HSE06 gives CaSrAsI (R3m) a calculated energy gap of 2.1 eV.
In the lab, SnSrO3 (perovskite, Pnma) shows an optical gap of 4.06 eV. HSE06 gives tetragonal SnSrO₃ (I4/mcm) a calculated energy gap of 3.5 eV.
HSE06 gives AcNa₃O₃ (Pm3̄m) a calculated energy gap of 1.7 eV.
HSE06 predicts that C₈H₂₄F₆N₇NiP (P1̄) has a calculated energy gap of 4.8 eV.